Calculated properties

Task: estimate the rev-vdW-DF2 result for CsKPdC2 [P3m1].
Answer: volume per atom 27.4 Å³/atom

Task: estimate the HSE06 result for Pb2Sn2Se2STe [Cm] (+2% isotropic strain within the (001) plane).
Answer: out-of-plane strain normal to (001) -2.250 %

Q: What does PBEsol give for Hf2TaInC [P4/mmm]?
A: The Hill shear modulus is 70.04 GPa, the Hill-averaged Young's modulus is 184.7 GPa, the elastic stiffness c11 is 274.0 GPa, the elastic stiffness c12 is 102.2 GPa, the elastic stiffness c13 is 99.71 GPa and the elastic stiffness c33 is 390.7 GPa.

Q: What does r2SCAN give for Ba2InPO6 [Fm-3m]?
A: The electron effective mass m* is 0.22 m_0.

Task: estimate the PBEsol result for LiIn2BiI6 [R3].
Answer: hole eff. mass (directional harmonic avg.) 0.687 m_0, Hill shear modulus 4.94 GPa, Hill-averaged Young's modulus 12.61 GPa, elastic stiffness c11 18.05 GPa and elastic stiffness c12 8.82 GPa

Task: estimate the r2SCAN result for InAlO3 [R3m] (-2.4% isotropic strain within the (11-20) plane).
Answer: volume per atom 10.6 Å³/atom

Task: estimate the r2SCAN result for TlO3Cl [R3m].
Answer: lowest zone-centre optic mode frequency (negative when imaginary) 55.89 cm⁻¹, mean electronic dielectric constant ε∞ 3.223, zero-frequency electronic refractive index (directional average) 1.795 and Δn (ne − no) -0.133

Task: estimate the LDA result for ZnIn3PTe2Se2 [P1] (remark: doubtful: it includes the strain energy of another functional's geometry).
Answer: mixing enthalpy with respect to P1 ZnIn3PTe4 and P1 ZnIn3PSe4 6.296 meV per atom

Task: estimate the r2SCAN result for MgHg3S2Se2 [R3m].
Answer: density 8.133 g/cc, average nearest-neighbor distance 2.749 Å, cell parameter a 3.927 Å, lattice parameter c 38.89 Å and average Hg-site bond length (6 nearest neighbors) 2.816 Å

Task: estimate the r2SCAN result for NaLi2BiBr6 [R-3] (+0.75% isotropic strain within the (0001) plane).
Answer: static εr 11.8

Q: What does r2SCAN give for Mg2ZnP2 [P3m1] (remark: without LO-TO splitting)?
A: The ω_max(Γ) is 363 cm⁻¹.

Q: What does SevenNet-l3i5 (machine-learned potential) give for Hg5Se2Te3 [R3m] (+0.75% [1-100] uniaxial strain)?
A: The volume per atom is 34.5 Å³/atom.

Q: What does HISS give for Ba2CoAgC [P4/mmm]?
A: The calculated electronic band gap is 0.00 eV.

Q: What does PBEsol give for Ga4PAsSb2 [P-4m2] (on the lattice of In4PAsSb2)?
A: The lowest zone-centre optic mode frequency (negative when imaginary) is 50.10 cm⁻¹.

Task: estimate the PBEsol result for Ca4S3Se [Pm-3m].
Answer: calculated lowest direct bandgap 2.080 eV

Q: What does PET-OMat-S (machine-learned potential) give for TbNbSi [P4/nmm]?
A: The formation energy per atom is -0.63 eV per atom.

Task: estimate the PBEsol result for Ti3Pt3Ge2Sn [I-4m2].
Answer: calculated electronic band gap 0.85 eV

Task: estimate the HISS result for Sr4PbSe5 [I4/m].
Answer: calculated lowest direct bandgap 2.916 eV

Task: estimate the WC result for MgO (+1.5% strain along [111], no Poisson relaxation).
Answer: E_strain 2.289 meV per atom and uniaxial stress (+ tensile, − compressive) 5.149 GPa

Q: What does PBEsol+SOC give for InAl2BP4 [R3m] (pressure: 8 GPa)?
A: The calculated electronic band gap is 0.00 eV.

Q: What does MACE-MPA-0 (machine-learned potential) give for SrPd2Zn [R-3m]?
A: The formation energy per atom is -0.60 eV per atom.

Q: What does PBEsol give for RbMgAuSe2 [P2/c] (remark: doubtful: it relaxed to a cell whose proportions differ from the given one's by over 8%)?
A: The B0 is 22 GPa.

Task: estimate the mBEEF result for B3 ZnO (-0.8% [110] uniaxial strain).
Answer: E_strain -0.662 meV per atom and uniaxial stress (+ tensile, − compressive) 0.049 GPa

Q: What does HISS give for Li2TlGaS4 [I-4] (lattice parameters set to Li2TlGaSe4 values)?
A: The calculated lowest direct bandgap is 2.858 eV.